{"formula": "orthorhombic Co₂Rh (0 1 0)", "sg": "Cmcm", "xc": "r2SCAN", "surface energy [J/m2]": 2.12}
{"formula": "half-Heusler CuCdSb", "xc": "PBEsol", "volume [Å³/atom]": 20.4}
{"formula": "cubic BiInTe₂", "sg": "Fd3̄m", "xc": "r²SCAN+rVV10", "formation energy [eV/atom]": -0.29}
{"formula": "Ag2Cu2MgCdSi2Te8", "sg": "P1", "case": "carriers: holes", "xc": "HSE06 with spin-orbit coupling where it matters, averaged at 300 K, over all directions", "mean hole mass in HSE06 [mₑ]": 0.48}
{"formula": "ilmenite-type MgGeO₃", "sg": "R3̄", "case": "neutral O vacancy", "xc": "r2SCAN", "change of the net moment by a vacancy [μB]": 0.00}
{"formula": "Cs2LiLuCl6", "sg": "Fm-3m", "xc": "a fit to the RPA's screening (on r²SCAN's bands)", "inverse range of the screening [Å⁻¹]": 1.29}
{"formula": "Bi4MgS7", "sg": "Cm", "xc": "HSE06 with spin-orbit coupling", "excess of the least direct gap over the band gap by HSE06 with spin-orbit coupling [eV]": 0.07, "narrowing of HSE06's band gap by spin-orbit coupling [eV]": 0.61}
{"formula": "orthorhombic TiWMnCo₃Ge₃ (0 1 0)", "sg": "Pmn2₁", "xc": "RPBE", "remark": "on (010), next to Co and Mn", "energy of NH3's fragments side by side in RPBE [eV]": -1.02}
{"formula": "monoclinic Al₃(NH)(NH₂)N₂", "sg": "P2₁", "xc": "HSE06", "computed least direct gap [eV]": 4.87}
{"formula": "orthorhombic LaCu₆Ti₈O₂₄", "sg": "Pmmm", "xc": "r2SCAN", "computed band gap [eV]": 0.35}
{"formula": "monoclinic Li₄CuGaSe₄", "sg": "P2₁/m", "xc": "DD-RSH-CAM with spin-orbit coupling", "computed band gap [eV]": 3.16}
{"formula": "triclinic Zn₂Sc₃In₅Sn₂O₁₈", "sg": "P1̄", "xc": "r2SCAN", "shear modulus [GPa]": 58, "Young's modulus [GPa]": 153}
{"formula": "rhombohedral La₂Al₂Si₂As (011̄8)", "sg": "R3̄m", "xc": "r²SCAN+rVV10", "work function [eV]": 3.94}
{"formula": "triclinic Sr₃La₅Mn₄Ta₄O₂₄", "sg": "P1", "xc": "r2SCAN", "volume [Å³/atom]": 13.2}
{"formula": "trigonal CsHf₁₂B₁₆Bi₇", "sg": "P3m1", "xc": "r²SCAN, for its lowest face", "surface energy [J/m²]": 0.14}
{"formula": "triclinic NaLi₂Ge₃SeS₅", "sg": "P1̄", "xc": "HSE06", "magnetic moment [μB/atom]": 0.00}